Computed values

orthorhombic GeSe2 [Ibam, no. 72] was studied in PBE+D3(BJ), where its computed E_gap equals 0.62 eV. In the lab, GeSe2 (amorphous, glass) shows an optical gap of 2.24 eV (approximate).

Li2RhPtGa4 [R-3m] (under +2% of biaxial strain in the (0001) plane ({111} on the underlying cubic axes)) was studied in vdW-DF-C09, where its electronic density of states near the Fermi level (within about 0.4 eV) equals 0.327 states/eV per atom.

Al5PAs4 [R3m] was studied in HSE03, where its computed E_gap equals 1.93 eV.

Ta(Hf) in rhombohedral Hf2CO [R-3m, no. 166] (1 in every 14 substituted) was studied in GGA-PBEsol, where its substitution energy equals 1.40 eV.

Within PET-OMAD-S (machine-learned potential), trigonal Ti3Mo3Al2C4 [P3m1, no. 156] is found to have a Hill shear modulus of 120.1 GPa, a VRH Young's modulus of 297.0 GPa, a C11 of 331.2 GPa, a C12 of 103.7 GPa, a C13 of 126.8 GPa and a C33 of 314.2 GPa.

Within MACE-MPA-0 (machine-learned potential), the orthorhombic TiNbSi2 (1 0 0) surface [Immm, no. 71] (t_film = 3.6 Å) is found to have a surface energy of 1.88 J/m2.

Within r2SCAN meta-GGA, tetragonal K2NiO2 [I4/mmm, no. 139] (biaxially strained by -1% in the (001) plane) is found to have a largest local magnetic moment (spin contribution) of 1.371 Bohr magnetons.

Within AM05, a vanadium-on-Zr substitution (site 2 of 4) in monoclinic Zr4PtPd3Si4 [Pm, no. 6] (1 in every 8 substituted) (remark: doubtful: it includes the strain energy of another functional's geometry) is found to have a substitution energy of 1.92 eV.

A 2D sheet of ordered Ta0.75Nb0.25S2 was studied in GGA-PBEsol, where its electron work function equals 6.02 eV.

Within r2SCAN meta-GGA, neutral Ga(P) in zincblende GaP [F-43m, no. 216] (32 atoms per supercell) (remark: doubtful: the moment doesn't fit the electron count, so bands are partly filled on this k-mesh) is found to have a total magnetization of the cell of 0.889 Bohr magnetons and a largest local magnetic moment (spin contribution) of 0.095 Bohr magnetons.

the cubic ordered Sn0.5Ge0.5 (1 1 0) surface [F-43m, no. 216] (H-terminated 8.8 Å slab) was studied in GGA-PBEsol (remark: doubtful: it includes the strain energy of another functional's geometry), where its γ (relative to bulk and molecular H2) equals 0.421 J/m2.

Within PBE0, monoclinic Li2Ge2TaNbO10 [P21/m, no. 11] (remark: doubtful: it includes the strain energy of another functional's geometry) is found to have an excess enthalpy over a mechanical mixture of Pnma LiGeNbO5 and Pnma LiGeTaO5 of 1.301 meV/atom.

Neutral Vac(Mg) in trigonal ordered Cd0.5Mg0.5Te [P3m1, no. 156] (36 atoms per supercell) was studied in r2SCAN+D3(BJ)-ATM (remark: doubtful: the moment doesn't fit the electron count, so bands are partly filled on this k-mesh), where its total magnetization of the cell equals 0.500 Bohr magnetons and its largest local magnetic moment (spin contribution) equals 0.057 Bohr magnetons.

rhombohedral CdHfCl6 [R3, no. 146] was studied in PBE+D3(BJ) (remark: without LO-TO splitting), where its maximum zone-center phonon frequency (no LO-TO splitting) equals 320 cm-1.

A 2D sheet of rhombohedral TaAsCl [R3m, no. 160] (layer count 2) was studied in rev-vdW-DF2, where its electronic density of states near the Fermi level (within about 0.2 eV) equals 0.523 states/eV per atom.

The (11-20) surface of MgCdS2 [R3m] (8.1 Å film) was studied in DFT-LDA, where its computed minimum direct band gap equals 2.222 eV.

Within r2SCAN+rVV10, tetragonal BaSr3F4Cl4 [I4mm, no. 107] (remark: doubtful: it includes the strain energy of another functional's geometry) is found to have an excess enthalpy over a mechanical mixture of P4/nmm BaFCl and P4/nmm SrFCl of 11.98 meV/atom.

the tetragonal Ni3Cu2 (1 1 0) surface [I4/mmm, no. 139] (t_film = 7.0 Å) was studied in GGA-PBEsol, where its surface energy equals 2.36 J/m2.

Within GGA-PBEsol, rocksalt YS is found to have a formation enthalpy of -2.17 eV atom⁻¹.

Within GGA-PBEsol, a slab model of the (110) surface of CoHf (approximately 9 Å thick, with Sn on the outermost Hf sites) is found to have an electron work function of 4.57 eV.

Within revPBE+D3(BJ), the cubic InTe (1 1 0) surface [Fm-3m, no. 225] (t_film = 8.7 Å) is found to have an electron work function of 4.27 eV.

Ge(Sb) in cuprostibite (Cu2Sb) (1 in every 8 substituted) was studied in MACE-MPA-0 (machine-learned potential), where its substitution energy equals 0.20 eV.

Within MACE-MPA-0+D3(BJ) (machine-learned potential), tetragonal HfZrGe2O8 [I-4m2, no. 119] is found to have a Hill shear modulus of 78.85 GPa, a VRH Young's modulus of 209.6 GPa, a C11 of 352.3 GPa, a C12 of 80.69 GPa, a C13 of 142.3 GPa and a C33 of 426.6 GPa.

Within PW91, the φ-AgIn2 (1 0 1) surface [I4/mcm, no. 140] (t_film = 8.9 Å) (remark: doubtful) is found to have an electronic density of states near the Fermi level (within about 0.2 eV) of 0.353 states/eV per atom.

A neutral Se vacancy in a sheet of InGaSSe (36-atom cell) was studied in r2SCAN meta-GGA (remark: doubtful), where its electron affinity equals 4.70 eV.

Within GGA-PBEsol, Sb substituting for Si (site 4 of 5) in Sn3Si5 [R3m] (under +1.6% of biaxial strain in the (0001) plane, 1 in 20) (remark: doubtful: it includes the strain energy of another functional's geometry) is found to have a substitution energy of 0.32 eV.

Within GGA-PBE, the orthorhombic RhPtPb4 (1 1 0) surface [Cmme, no. 67] (t_film = 10.1 Å) is found to have an average nearest-neighbor distance of 2.817 angstrom, a film thickness (nucleus to nucleus) of 9.448 angstrom and a shortest nearest-neighbor distance of 2.720 angstrom.

A sheet of HfTe2 [P63mc] (3 layers) was studied in vdW-DF-C09, where its electron work function equals 4.85 eV.

tetragonal Na2Li2BaSr3H12 [P-4m2, no. 115] was studied in GGA-PBE, where its mean atomic volume equals 12.8 Å3/atom.

Within DFT-LDA, hexagonal YAuSn [P63mc, no. 186] is found to have an electronic density of states near the Fermi level (within about 0.4 eV) of 0.229 states/eV per atom.

Ta(W) in a sheet of WTe2 (8.33% Ta substitution) was studied in optB86b-vdW, where its electron work function equals 4.97 eV.

the orthorhombic TiPdSi2 (1 0 0) surface [Pmn21, no. 31] (t_film = 5.9 Å) was studied in GGA-PBE, where its electron work function equals 4.69 eV.